crystal & space group & case & experiment & method & remark & result \\
\hline
Cu2 Mn1 & Pbcm & compare: mixture & - & LDA & - & volume in the local-density approximation 10.59 A^3/atom; formation energy in the local density approximation 0.129 eV per atom; maximum local magnetic moment (LDA) 0.00 μ_B \\
K1 Sc1 Te2 & R-3m & - & - & HSE06 & - & calculated band-gap energy 1.6 eV \\
Li1 O4 V1 Y1 & Pnma & - & - & derived from the RPA on the spins' coupling (on r2SCAN+U's orbitals) & too small to rank the orders & RPA stabilization energy of the lowest antiferro- or ferrimagnetic order over FM 1 meV per magnetic atom \\
Ba1 O4 S1 & Pnma & - & formation enthalpy -1473.2 kJ/mol (298 K) & r2SCAN & - & formation energy -2.5 eV per atom \\
Cr1 Ni1 Si4 Y2 & Pmmn & (103) slab & - & r2SCAN & - & electron work function 3.6 eV \\
Al3 Fe1 O6 & P-6m2 & - & - & r2SCAN+rVV10 & - & incompressibility 223 GPa \\
Ir1 O6 Sb3 & C2/c & NM calculation & - & r2SCAN+rVV10 & - & formation energy -1.2 eV per atom \\
Ti2Au5As2 & P-1 & - & - & r2SCAN+rVV10 & - & total magnetic moment per atom 0.0 μB/atom \\
Mg3 O5 V2 & C2/m & - & - & r2SCAN+U & - & formation energy -2.7 eV per atom \\
Ge1 In2 Te4 & I-4 & - & - & r2SCAN+rVV10 & - & calculated smallest direct gap 1.35 eV \\
Te3 Ti1 & P21/m & NM calculation & - & r2SCAN+rVV10 & - & calculated band-gap energy 0.0 eV \\
Sr4ZnO5 & Cmcm & - & - & r2SCAN & - & cell volume per atom 16 A^3/atom \\
Fe3TiO5F3 & Pm & - & - & r2SCAN+U & - & cell volume per atom 11 A^3/atom \\
Hf1 N4 Sn1 Zn2 & I-4 & - & - & r2SCAN+rVV10 & - & cell volume per atom 13 A^3/atom \\
In1 Re1 S3 & P-1 & - & - & r2SCAN+rVV10 & - & formation energy -0.7 eV per atom \\
Gd2 Mo2 O7 & I41/a & - & - & a test of r2SCAN+U's magnetic order (no splitting calculated) & not an altermagnet & average altermagnetic splitting ⟨ΔE⟩ from HSE06 0.000 eV \\